| crystal | symmetry | system | expt. | theory | remark | result |
|---|---|---|---|---|---|---|
| P-62m SrP(10-10) on F-43m BAs(110) | - | - | - | r2SCAN+rVV10 with HSE06 band edges | - | VBM of SrP relative to BAs -0.290 eV; CBM of SrP relative to BAs -0.908 eV |
| L21 Co2FeAl(100) on top of tetragonal PbTiO3(100) | - | - | - | r2SCAN+rVV10 with HSE06 band edges | this method failed a lab check: a barrier's change between two metals on one substrate | barrier height Φ_Bn 1.06 eV; barrier height Φ_Bp 1.80 eV |
| P4/mmm MnPt(101) on P42/m La2Pd2O5(110) | - | - | - | r2SCAN+rVV10 | this method failed a lab check: work of separation | ideal work of separation (W_sep) 1.81 J/m2 |
| tetragonal FePt(101)/cubic CaTe(100) | - | - | - | r2SCAN+rVV10 | this method failed a lab check: work of separation | ideal work of separation (W_sep) 1.43 J/m2 |
| Sr3Hf/HfO2 interface | - | - | - | r2SCAN meta-GGA | a learned potential made the glass; this method failed a lab check: effective work function on HfO₂ | Φ_m,eff 3.20 eV |
| YSc3O6 | Ia-3, No. 206 | (111)-oriented surface | - | DFT (PBEsol) | - | γ_surf 0.99 J/m2 |
| In(101) on NaCl(110) (rock salt structure) | - | - | - | r2SCAN+rVV10 | this method failed a lab check: a work of adhesion's change between two substrates | separation work 0.330 J/m2; interfacial work of adhesion (bounded above by 2γ of the metal) 0.329 J/m2; contact angle (CA) 111 ° |
| R-3m NaLuS2(10-14) on I-42d CuGaS2(110) | - | - | - | r2SCAN+rVV10 with HSE06 band edges | - | VBM of NaLuS2 relative to CuGaS2 -1.24 eV; CBM of NaLuS2 relative to CuGaS2 -0.178 eV |
| trigonal BaMg2Sb2(10-11)/TiO2(100) (P4_2/mnm) | - | - | - | r2SCAN+rVV10 | - | ideal work of separation (W_sep) 0.744 J/m2; minimum atom–atom distance between film and substrate 1.99 angstrom; interface dipole potential -1.55 eV |
| hexagonal NbN(10-11) on top of trigonal CaMg2As2(0001) | - | - | - | r2SCAN+rVV10 with HSE06 band edges | this method failed a lab check: a barrier's change between two metals on one substrate | barrier height Φ_Bn 0.402 eV; barrier height Φ_Bp 1.44 eV |
| cubic AuZn(100)/orthorhombic Ba2ZnBi2(010) | - | - | - | r2SCAN+rVV10 | - | minimum atom–atom distance between film and substrate 2.83 angstrom; interface dipole potential 2.29 eV |
| Im-3m Mo(110) on I4/mmm MoSi2(110), fit 4 | - | - | - | r2SCAN+rVV10 | - | ideal work of separation (W_sep) 4.89 J/m2; minimum atom–atom distance between film and substrate 2.57 angstrom; contact potential across the interface 0.458 eV |
| P3121 Te(10-10) on I4/mmm CaO2(001) | - | - | - | r2SCAN+rVV10 | - | ideal work of separation (W_sep) 0.272 J/m2; minimum atom–atom distance between film and substrate 2.95 angstrom; interface dipole potential 0.244 eV |
| Fd-3m Si(110) on F-43m SiGe(110) | - | - | the interface of Si with Si0.5Ge0.5: valence band offset = 360 meV (Si0.5Ge0.5's edge is the higher, film, strained, on unstrained Si (y = 0), error 60 meV, in situ x-ray photoemission), conduction band offset = 130 meV (Si0.5Ge0.5's edge is the higher, film, strained, on Si0.75Ge0.25 buffer, error 60 meV, in situ x-ray photoemission) | r2SCAN+rVV10 with HSE06 band edges | - | VBM of Si relative to SiGe -0.484 eV; CBM of Si relative to SiGe -0.377 eV |
| cubic Ge(111) covered by orthorhombic InI(010) | - | - | - | r2SCAN+rVV10 with HSE06 band edges | - | VBM of InI relative to Ge -0.935 eV; CBM of InI relative to Ge -0.190 eV |
| fcc Cu(100)/orthorhombic ZnSiN2(010) | - | - | - | r2SCAN+rVV10 | - | minimum atom–atom distance between film and substrate 2.01 angstrom; interface dipole potential -0.198 eV |
| perovskite YScO3(100)/tetragonal ZnGeP2(110) | - | - | - | r2SCAN+rVV10 | - | ideal work of separation (W_sep) 1.28 J/m2; minimum atom–atom distance between film and substrate 1.87 angstrom; interface dipole potential -1.32 eV |
| KTaO3/BaTiO3 on Ba0.5Pb0.5Sn0.25Ti0.75O3(001) | - | - | - | a dielectric-dependent hybrid + spin-orbit coupling | - | VBM of KTaO3 relative to BaTiO3 -0.375 eV; theoretical band gap of KTaO3 3.75 eV; theoretical band gap of BaTiO3 3.18 eV |
| tetragonal CuAl2(211)/hexagonal InGaO3(0001) | - | - | - | r2SCAN+rVV10 | - | minimum atom–atom distance between film and substrate 1.77 angstrom; interface dipole potential -0.130 eV |
| YNiSi | Pnma, No. 62 | - | - | r2SCAN meta-GGA | - | heat of formation -0.83 eV/atom |
| hexagonal LaZn5(11-21)/cubic TiRu(100) | - | - | - | r2SCAN+rVV10 | - | ideal work of separation (W_sep) 3.79 J/m2; minimum atom–atom distance between film and substrate 2.54 angstrom; contact potential across the interface -0.0571 eV |
| fcc Cu(100)/tetragonal PrOI(001) | - | - | - | r2SCAN+rVV10 | this method failed a lab check: work of separation | ideal work of separation (W_sep) 0.424 J/m2 |
| VZr/Al2O3 interface | - | - | - | r2SCAN meta-GGA | a learned potential made the glass | vacuum WF of the gate electrode with the dielectric removed 3.44 eV; work of separation W_sep without relaxation 3.31 J/m2 |
| TiSi–GaAs(110) interface | - | - | - | r2SCAN with HSE06 band edges | this method failed a lab check: a barrier's change between two contacts on one III–V crystal; this method failed a lab check: a barrier's change between two nitrides or other such compounds on Si or Ge | barrier height Φ_Bn 0.480 eV; barrier height Φ_Bp 0.746 eV |
| monoclinic NbAs2(10-1)/orthorhombic Ca3VN3(001), coincidence cell 2 | - | - | - | r2SCAN+rVV10 | this method failed a lab check: work of separation | ideal work of separation (W_sep) 1.41 J/m2 |
| Lu3Si5–SiGe(110) interface | - | - | - | r2SCAN meta-GGA | - | interface energy 0.615 J/m2 |
| cubic BaSnO3(110) covered by α-ZnAl2S4(110) | - | - | - | r2SCAN+rVV10 with HSE06 band edges | - | VBM of ZnAl2S4 relative to BaSnO3 1.47 eV; CBM of ZnAl2S4 relative to BaSnO3 2.30 eV |
| interface of Ge with Si, (110) orientation, at the in-plane lattice constant of Si0.5Ge0.5 | - | - | the interface of Si with Ge: conduction band offset = 0.23 eV (in size, 298 K, n-Ge on p-Si heterojunction, capacitance-voltage), valence band offset = 0.39 eV (Ge's edge is the higher, (001) face, Ge deposited by CVD on (001) Si, probably not pseudomorphic, reverse-bias capacitance) | HSE06 + spin-orbit coupling | - | CBM of Si relative to Ge -0.392 eV; VBM of Ge relative to Si 0.819 eV; theoretical band gap of Ge 0.548 eV; theoretical band gap of Si 0.975 eV |
| trigonal Sb2Te(0001)/orthorhombic AlGaN2(100) [wurtzite (11-20)] | - | - | - | r2SCAN+rVV10 | - | minimum atom–atom distance between film and substrate 2.37 angstrom; interface dipole potential -0.179 eV |
| VZr/ZrO2 interface | - | - | - | r2SCAN meta-GGA | a learned potential made the glass; this method failed a lab check: effective work function on HfO₂ | Φ_m,eff 3.75 eV |
| Fm-3m RbF(100) on P21/c TaON(111) | - | - | - | r2SCAN+rVV10 with HSE06 band edges | - | VBM of RbF relative to TaON -1.55 eV; CBM of RbF relative to TaON 3.12 eV |
| hexagonal MoN(10-10) on top of tetragonal BaSrTi2O6(110) [perovskite (100)] | - | - | - | r2SCAN+rVV10 with HSE06 band edges | this method failed a lab check: a barrier's change between two metals on one substrate | barrier height Φ_Bn 0.388 eV; barrier height Φ_Bp 2.92 eV |